{"compound": "CH2C(C)CH2O(ads) on Ru(10-15)", "method": "rev-vdW-DF2", "remark": "this method missed its lab check", "formation energy (against CH4(g), H2O(g) and H2(g)) [eV]": 2.80}